Computed values

HCOOH adsorbed on Rh(211) precovered with 2.8 CH2CHCH2 per nm², 1.07 nm² cell by rev-vdW-DF2 → shortest interfacial O–Rh bond, adsorbate O to surface Rh 2.17 Å, longest O-C bond length in the adsorbate 1.31 Å, intramolecular C–H bond length of the adsorbed species 1.10 Å, intramolecular O–H bond length of the adsorbed species 1.03 Å